When monoclinic SbAsP6 (space group Pm) is calculated with BEEF-vdW, the electronic density of states near the Fermi level (within about 0.4 eV) is 0.195 states/eV per atom.
We ran r2SCAN+SOC on the Te_{P} defect (site 2 of 2) in orthorhombic Ga4NP3 (space group Pmm2) (sublattice concentration 1/12) (remark: doubtful: it includes the strain energy of another functional's geometry) and found that its substitution energy E_sub is 1.18 eV.
We ran r2SCAN+rVV10 on monoclinic molybdenum vanadium selenide (Mo2VSe6) (space group Cm) and found that its electronic density of states near the Fermi level (within about 0.4 eV) is 0.242 states/eV per atom, its spin polarisation in the vicinity of the Fermi level is -23.53 % and its largest atomic spin magnetic moment is 0.817 μ_B.
We ran PET-MAD-S 1.6 (machine-learned potential) on monoclinic Au-Cd-Ag compound Au7Cd2Ag (space group Cm) and found that its Hill-averaged shear modulus GH is 20.92 GPa, its modulus of elasticity (Hill average) is 58.93 GPa, its highest Γ-point phonon frequency of the simulation cell is 137.7 cm⁻¹, its mixing enthalpy with respect to C2/m Au7Ag3 and C2/m Au7Cd3 is -12.80 meV per atom, its Poisson's ratio (Voigt–Reuss–Hill average) is 0.408 and its polycrystalline longitudinal elastic wave velocity vl is 2.933 km s⁻¹.
We ran r2SCAN+D3(BJ) on the V_{O}× defect (site 3 of 5) in trigonal zirconium oxide (Zr2O) (space group P312) (36 atoms/cell) and found that its electronic density of states near the Fermi level (within about 0.4 eV) is 0.441 states/eV per atom.
We ran HISS+SOC on the (110) surface plane of monoclinic lead tin selenide (Pb4SnSe5) (space group C2/m) (8.1 Å thick) and found that its calculated minimum direct band gap is 1.361 eV.
We ran HSE on rhombohedral Pd-Ag compound Pd7Ag6(10-11) (space group R-3m) (4.4 Å thick) and found that its calculated band gap Eg is 0.00 eV.
We ran HSE on the Si_{Ga} defect (next to 3 As and 1 P) in orthorhombic Ga3Al3PAs5 (space group Pmm2) (sublattice concentration 1/6) (remark: doubtful) and found that its substitution energy E_sub is 1.86 eV.
When S substituting for Se (next to 1 Hf and 2 Sn) in Hf2ZrSn2Se10 (space group P-1) (1 in 20) is calculated with r2SCAN+D3(BJ), the substitution energy E_sub is -0.27 eV.
We ran r²SCAN on trigonal Au-Cu-Sn-Bi compound AuCu5Sn3Bi3 (space group P3m1) and found that its lattice parameter a is 4.299 Å and its lattice constant c is 15.55 Å.
We ran GGA-PBEsol on the (0001) surface of Rh3Ga2Al2 (space group R-3m) (6.7 Å film) and found that its surface energy is 1.34 J/m².
As measured, BeS (F-43m) has a band gap of 5.5 eV. We ran GGA-PBEsol on B3 beryllium sulfide and found that its calculated largest eigenvalue gap in the neighborhood of the Fermi level is 2.913 eV and its calculated E_gap (HOMO-LUMO) is 2.913 eV.
We ran BEEF-vdW on the (11-20) surface plane of hexagonal VGe2 (vanadium digermanide) (space group P6_222) (4.0 Å thick) (remark: doubtful: it includes the strain energy of another functional's geometry) and found that its surface energy is 1.13 J/m².
We ran GGA-PBEsol on rhombohedral Co-Pt-Ni compound Co4PtNi2(11-20) (space group R3m) (5.1 Å thick) (remark: doubtful: the cell isn't fully relaxed) and found that its workfunction is 4.66 eV.
We ran r²SCAN on the V_{Hf}× defect in orthorhombic hafnium platinum aluminum antimonide (Hf2Pt2AlSb) (space group Fdd2) (24-site supercell, all Δμ = 0 relative to the elemental phases) and found that its energy of formation is 4.49 eV.
We ran r²SCAN on AgPSe (space group Pnma) and found that its lattice parameter a is 12.42 Å, its lattice constant b is 3.656 Å, its lattice constant c is 6.024 Å, its density is 5.289 g/cm3, its average nearest-neighbour interatomic distance is 2.294 Å and its separation of the closest pair of atoms is 2.238 Å.